Calculated properties

At the r²SCAN level, a Bi substitutional on Sn (Bi_Sn) (site 3 of 3) in orthorhombic Sn4Pt3La2Mg in C222 (substitution level 1/12) shows a DOS near EF (about ±0.4 eV) of 0.353 states/eV per atom.
At the HSE level, a trigonal Bi2UO6(11-20) slab in P-3m1 (3.9 Å thick) shows an average nearest-neighbor distance of 2.090 Å, a slab thickness d between the centres of the outermost atoms of 2.432 Å and a minimum interatomic distance of 1.986 Å.
According to GGA-PBEsol, a (010) film of NiV2Se4 (about 8 Å thick, with S for the outermost Se) has a total magnetic moment per atom of 0.19 μB/atom.
At the r²SCAN level, an As substitutional on S (As_S) (site 2 of 2) in monoclinic In2Ag2S3Te in C2 (substitution level 1/12) shows a substitution energy of 1.56 eV.
At the HSE level, a Ge substitutional on C (Ge_C) (next to 3 Ta and 3 V) in monoclinic V2Ta3C5 in C2/m (substitution level 1/15) shows a DOS near EF (about ±0.4 eV) of 0.232 states/eV per atom.
At the GGA-PBEsol level, V substituting for W (next to 5 S and 1 Te) in a sheet of W2S3Te (1 in 12) shows a substitution energy of -0.03 eV.
At the r²SCAN level, orthorhombic BiLi3O4 in Fmmm shows an optical absorption threshold at 10 per micron of 2.429 eV, a reflectivity at 589 nm of 19.36 %, a n(589 nm) of 2.521, a k (589 nm) of 0.327, a n(193 nm) of 1.904 and a k (193 nm) of 0.849.
According to r²SCAN, a hexagonal AlAu(0001) slab in P6_3/mcm (9.5 Å thick) has a work function φ of 4.69 eV.
According to HSE, Mg substituting for Li in LiMnO4 in Cmcm (1 in 8) (remark: doubtful: it includes the strain energy of another functional's geometry) has a substitution energy of -1.81 eV.
According to SevenNet-0 (machine-learned potential), orthorhombic BiY4S3 in Cmmm has a volume of 23.7 Å^3/atom.
According to PET-OMat-S (machine-learned potential), TaTiP2 in Pc has a G_VRH of 89.44 GPa, a modulus of elasticity (Hill average) of 227.4 GPa, a largest normal-mode wavenumber at the simulation cell's Brillouin-zone center of 385.4 cm⁻¹, a ΔH_mix relative to TiP (I41md) and TaP (I41md) of -12.91 meV atom⁻¹, a Poisson's ratio (Voigt–Reuss–Hill average) of 0.271 and a vL (polycrystal) of 6.093 km s⁻¹.
According to TM, a Hf substitutional on Ti (Hf_Ti) (site 2 of 3) in tetragonal AlCu2Ti in P4mm (substitution level 1/12) has a DOS near EF (about ±0.4 eV) of 0.456 states/eV per atom.